Calculated properties

With SevenNet-0 (machine-learned potential), we obtain for elpasolite K2LiAlF6 in Fm-3m a bulk modulus of 50 GPa. With DFT-LDA, we obtain for a (001) surface slab of titanium disilicide (approximately 9 Å thick, with Ta on the outermost Ti sites) a density of states within about 0.2 eV of the Fermi level of 0.717 states/eV per atom. With DFT (PBE), we obtain for a neutral vacant aluminum site (site 2 of 2) in AlGaInN3 in P3m1 (36 atoms per supercell, pure elements as reference) (remark: doubtful: it includes the strain energy of another functional's geometry) a defect formation energy of 8.5 eV. With DFT (PBEsol), we obtain for C5NbTa4 in R-3m a density of states within about 0.4 eV of the Fermi level of 0.329 states/eV per atom. Calculations on ScGaAl2P4 in P4/mmm (under +3% of biaxial strain in the (001) plane) with DFT (r2SCAN) yield a lattice constant a of 3.751 Å and a lattice constant c of 10.09 Å. With DFT-LDA, we obtain for I2O6S in C2/c an energy of formation of -1.0 eV/atom. With DFT (PBEsol), we obtain for Al2Co in P-3m1 a net moment of 0.1 μB/atom. Calculations on the (11-20) surface plane of CaPbS2 in R-3m (6.1 Å thick film) with HSE06@PBE yield a calculated band gap of 1.0 eV. Calculations on MoSi4W in P21/m with DFT (r2SCAN) yield a lattice constant a of 4.517 Å, a lattice constant b of 4.539 Å, a lattice constant c of 7.847 Å and a β of the conventional cell of 90.30 °. Calculations on a (100) surface slab of Na3Sn (approximately 10 Å thick, with Cd on the outermost Na sites) with r2SCAN+D3(BJ)+SOC yield a work function of 3.3 eV. With DFT (PBEsol), we obtain for the (010) surface plane of GeSeSnTe in R3m (6.3 Å thick film) an ionization energy of 4.5 eV. With DFT (r2SCAN), we obtain for neutral boron at an interstitial site in LaPt5 in P6/mmm (supercell of 36 atoms, under lanthanum-rich conditions) (remark: doubtful) a defect formation energy of 1.5 eV. Calculations on the (010) surface plane of TiW7 in Cmmm (6.7 Å thick film) with DFT (PBEsol) yield a surface energy of 3.5 J/m2. Calculations on GeHfO8Ti2 in I-4m2 with DFT (PBEsol) yield an energy of formation of -2.6 eV/atom. With PW91, we obtain for the (11-20) surface plane of ferroelectric lithium metatantalate (10.3 Å thick film) an electron affinity of 3.4 eV. Calculations on the (0001) surface of α-Ga2O3 in R-3c (6.8 Å film) with PW91 yield an ionization energy of 7.2 eV. Calculations on Al2AsP in R3m with DFT (PBEsol) yield a mean electron mass of 0.31 m_e. Calculations on a nitrogen atom occupying an oxygen lattice site (5-fold site) in monostrontium ruthenate in Cmcm (doped with 8.33% nitrogen) with DFT (PBEsol) yield a lattice constant a of 3.177 Å, a lattice constant b of 10.12 Å, a lattice constant c of 7.410 Å, a mean distance from the doped site to its 2 nearest neighbours of 1.857 Å and a change in volume per atom of 0.717 %. With MACE-MPA-0 (machine-learned potential), we obtain for Ta3Nb4VC6N2 in Cm a shear modulus (Hill average) of 84.03 GPa, a Young's modulus (Hill average) of 230.2 GPa, a highest zone-centre vibration of the computed cell of 539.6 cm⁻¹, an energy of mixing from Ta3Nb4VN8 and Ta3Nb4VC8 in the Cm structure of 29.64 meV/atom, a Poisson's ratio (Hill average) of 0.370 and a longitudinal speed of sound in a polycrystal of 6.451 km/s. With SevenNet-l3i5 (machine-learned potential), we obtain for the (110) surface plane of Co2FeSi in Fm-3m (3.9 Å thick film) a surface energy of 2.0 J/m2. With HSEsol, we obtain for neutral antisite bismuth on the tellurium sublattice in a sheet of Bi2SeTe2 (35-atom supercell) (remark: doubtful) an electron affinity of 5.6 eV. Calculations on an ultrathin sheet of lanthanum tritelluride with rev-vdW-DF2 yield a work function of 5.5 eV. Calculations on the (11-20) surface plane of AsBInP in P3m1 (3.7 Å thick film) with DFT (PBEsol) yield an electron affinity of 4.4 eV. With DFT (PBEsol), we obtain for a neutral vacant phosphorus site in zinc blende gallium monophosphide in F-43m (32-atom supercell) a mean outward shift of the defect site's first shell of neighbours of -0.190 Å and a largest shift of a host atom of 0.190 Å.